Computed values

| Crystal | Symmetry | System | Functional | Remark | Result |
|---|---|---|---|---|---|
| tetragonal ThAsS | P4/nmm | (1 0 0) surface plane, t_film = 9.9 Å | DFT (r2SCAN) | - | work function 4.09 eV |
| orthorhombic CaAg₂Sn intermetallic | Pmmn | (1 0 0) surface plane, t_film = 12.2 Å | HISS | - | density of states within about 0.2 eV of the Fermi level 0.137 states/eV per atom |
| tau-manganese aluminum | - | cobalt on the manganese site, 1 in every 16 substituted | DFT (PBEsol) | doubtful | substitution energy -0.31 eV |
| monoclinic GeSi₅ | P2₁/m | (0 1 0) surface plane, 7.7 Å layer with hydrogen surface passivation | DFT (PBEsol) | - | ionization energy 4.67 eV |
| rhombohedral Fe₄CoAl₂ intermetallic | R3̄m | mercury on the aluminum site, 1 in every 8 substituted | DFT (r2SCAN) | - | density of states within about 0.4 eV of the Fermi level 0.627 states/eV per atom; spin polarisation near the Fermi level -38.89 %; net spin moment of the cell 41.68 μB; largest spin moment on one atom 2.647 μB |
| orthorhombic InAlBP₃ | Pmn2₁ | - | MGGAC | - | theoretical widest gap near the Fermi level 1.203 eV; theoretical gap between filled and empty levels 1.203 eV |
| tetragonal sodium tantalum nitride (NaTaN₂) | I4̄2d | (1 1 0) surface plane, t_film = 11.3 Å | DFT (PBEsol) | - | theoretical band gap 0.97 eV |
| trigonal La₂Fe₃ intermetallic | P3̄m1 | (101̄0) surface plane, t_film = 10.5 Å | DFT (PBEsol) | - | work function 3.13 eV |